With transition-state theory on r2SCAN+rVV10 (no better than guessing on published processes), we obtain for the initial uptake of tricarbonyl(2,3-dimethylbutadiene)ruthenium after the inhibitor aniline (100 Pa; a full layer wherever it stays) on bare Ru(0001) versus methylated amorphous SiO₂ (SiOCH model) with 2.8 Si-CH₃ per nm² and 1.4 OH per nm² (10 Pa precursor partial pressure) (remark: this method missed its lab check on sticking probabilities; first steps on ideal surfaces, not a film's selectivity; one patch of a glass that a learned potential made; the limits are for a further step that takes 1 s or no time; the slab may have a lower form; this approach missed its lab check on selectivity; uptake on Ru(0001) may be too high; uptake on SiOCH is rough) a lower limit of log10 of the uptake rate on Ru(0001) over that on SiOCH (250 °C) of 12.0, a lower limit of log10 of the uptake rate on Ru(0001) over that on SiOCH (350 °C) of 11.1, a upper limit of log10 of the uptake rate on Ru(0001) over that on SiOCH (250 °C) of 13.6 and a upper limit of log10 of the uptake rate on Ru(0001) over that on SiOCH (350 °C) of 13.7.